Computed values

When tetragonal Ag1 Cu1 Hg1 S4 Sn1 (space group I4̄) is calculated with r²SCAN, the E_f is -0.35 eV/atom. We ran r²SCAN on orthorhombic Ag1 Ga1 Mg2 Te4 (space group Pmn2₁) and found that its E_f is -0.69 eV/atom. When CaF2 (Fm-3m) is measured, the formation enthalpy is -290.3 kcal/mol. We ran r²SCAN on cubic calcium fluoride (space group Fm3̄m) and found that its E_f is -4.25 eV/atom. We ran r²SCAN on tetragonal Bi5 In1 La8 (space group I4̄) and found that its E_f is -1.03 eV/atom. We ran r²SCAN on monoclinic Ag2 F8 Zn3 (space group C2/m) and found that its E_f is -2.10 eV/atom. When orthorhombic In1 La3 Te6 (space group Pnnm) is calculated with r²SCAN, the E_f is -1.51 eV/atom. When rhombohedral magnesium hexafluorogermanate (space group R3̄) is calculated with r²SCAN+rVV10, the E_f is -3.18 eV/atom. When rhombohedral Ba2 Cu2 Ga1 (space group R3̄m) is calculated with r²SCAN, the E_f is -0.19 eV/atom. We ran r²SCAN on Li2Zn3Ga (space group R-3m) and found that its E_f is -0.20 eV/atom. We ran r²SCAN+rVV10 on orthorhombic B4 Fe1 U1 (space group Pbam) and found that its E_f is -0.50 eV/atom. We ran r²SCAN+rVV10 on rhombohedral Mo1 Nb3 Se8 (space group R3m) and found that its E_f is -0.93 eV/atom. We ran r²SCAN0 on rhombohedral B2 O6 Sr1 Zr1 (space group R3̄) and found that its E_f is -3.23 eV/atom. We ran r²SCAN+rVV10 on NaSrTa2O6 (space group Cmmm) and found that its E_f is -3.08 eV/atom. When monoclinic Ca2 Ge1 Pt2 (space group C2/c) is calculated with r²SCAN, the E_f is -1.03 eV/atom. We ran r²SCANh on Zn16Si8O31S (space group P1) and found that its E_f is -2.22 eV/atom. We ran r²SCAN on ZrMnSi (space group Pnma) and found that its E_f is -0.77 eV/atom.